Computed values

crystal & system & method & remark & solute segregation energy to the lowest-energy site from a substitutional site in bulk Ir (negative if bound) [eV] \\
\hline
Th impurity at the Σ9 (221)[1-10] symmetric tilt grain boundary in face-centered cubic Ir & one solute atom per 0.89 nm² & r2SCAN & this method missed its lab check & -2.37 \\